Calculated properties

According to AM05, HfZrTiN3 [P3m1] has a density of states within about 0.4 eV of the Fermi energy of 0.362 states/eV per atom. At the DFT (PBE) level, neutral antisite As on the Pt sublattice (AsPt) in PtAs2 [P-3m1] (As-rich case, periodic cell with 27 atoms) (remark: doubtful: it includes the strain energy of another functional's geometry) shows an E_f of 0.60 eV. According to revTPSS, LaSO(110) [Cmce] (slab thickness = 10.7 Å) has an EA of 1.51 eV. According to DFT (PBEsol), CoNi2Cu(110) [Pmm2] (slab thickness = 4.0 Å) has a surface formation energy of 2.11 J/m2. At the DFT (PBEsol) level, HfTiSi4(010) [Amm2] (slab thickness = 5.4 Å) shows an average distance from each atom to its closest neighbor of 2.512 Å, an extent of the slab's atomic coordinates along the surface normal of 3.837 Å and a minimum distance between any two atoms of 2.372 Å. At the PET-OMat-S (machine-learned potential) level, Hf2Ti2NbN5 [R3m] shows a ΔEf of -1.62 eV/atom. According to DFT (r2SCAN), substitutional P (PC) in a sheet of C (1-in-32 replacement) has a total magnetization of the cell of 1 μB and a maximum local spin moment of 0.122 μB. When TiO2 (rutile, P42/mnm) is measured, the electron affinity is 4 eV (single crystal, vacuum-reduced n-type, derived using Au work function 4.9 eV, Au Schottky barrier height). At the HSEsol level, a (001) slab of rutile (TiO2) (slab thickness = 8.9 Å) shows an EA of 3.49 eV. According to RPBE, MgCd2O3(11-20) [P3m1] (slab thickness = 5.1 Å) (remark: doubtful: it includes the strain energy of another functional's geometry) has a surface formation energy of 0.86 J/m2. At the DFT (PBEsol) level, InTe(101) [I4/mcm] (slab thickness = 5.4 Å) shows an average distance from each atom to its closest neighbor of 2.883 Å, an extent of the slab's atomic coordinates along the surface normal of 3.521 Å and a minimum distance between any two atoms of 2.795 Å. According to DFT (PBE), MgPbSSe(11-20) [R3m] (slab thickness = 8.1 Å) has a calculated Eg (direct) of 2.065 eV. When GaN (P63mc) is measured, a = 3.19, c = 5.177 Å (hexagonal, polycrystal, powder X-ray diffraction). According to DFT (PBEsol), wurtzite GaN has a unit-cell parameter a of 3.184 Å and a lattice parameter c of 5.188 Å.